Calculated properties

fcc cobalt, substitutional Ag atom by PBEsol → on-site magnetic moment of the solute 0.1 μ_B, defect-induced magnetic moment change ΔM -2.0 μ_B